Simulation summary

SiS₂ (P4₂/nmc, no. 137), 2D sheet, number of layers: 2
functional: RPBE+D3
electron effective mass m*: 0.28 m0

Bi2Sb2STe2Se3 (Pm)
functional: PBE+D3(BJ)
remark: doubtful: the gap is so narrow that the bands may be inverted
electron effective mass m*: 0.14 m0

Y₂TaSbO₈ (P2, no. 3)
functional: PW91
electron effective mass m*: 1.05 m0

BaPb₂Zr₂TiO₉ (P3m1, no. 156)
functional: GGA-PBE
electron effective mass m*: 0.99 m0